unsupported (10-11) film of hexagonal (P-3m1) La2O3, 6 cation layers thick, indices based on a 3.9 × 3.9 × 6.1 Å unit cell, 2×1 supercell, coverage of 5 H2O per 55 Å² on each side; r²SCAN+rVV10 (remark: not checked against measurements); mean bond length of surface oxygen with 4 cation neighbours: 2.44 Å; average Bader charge of surface O_4c: -1.36 e; mean surface M–(μ_1-OH) distance: 2.55 Å; average q_Bader of surface OH bound to 1 cation: -0.73 e; mean cation–OH bond distance for 2-fold coordinated OH at the surface: 2.53 Å; Bader group charge averaged over surface OH species with 2-fold cation coordination: -0.76 e